First-principles data

With r²SCAN, we obtain for CuSc4Nb5O20 (space group P2/c) a net magnetization of 0.00 μ_B/atom. With r²SCAN, we obtain for Ti2ZnBi (space group I4/mmm) a net magnetization of 0.00 μ_B/atom. With r²SCAN, we obtain for Co5NbTe4 (space group Cm) a net magnetization of 0.20 μ_B/atom. With r2SCAN+rVV10, we obtain for SnGe (space group F-43m) a net magnetization of 0.00 μ_B/atom. Calculations on Ba7Ca8Cu(O2)16 (space group P1) with PBE0 (remark: the magnetic order is undecided) yield a net magnetization of 0.02 μ_B/atom. With r²SCAN, we obtain for ScSn (space group Cmcm) a net magnetization of 0.00 μ_B/atom. With r2SCAN+rVV10, we obtain for Sr3PbSe4 (space group Cmmm) a net magnetization of 0.00 μ_B/atom. Calculations on TlAgF2 (space group R-3m) with r²SCAN yield a net magnetization of 0.00 μ_B/atom.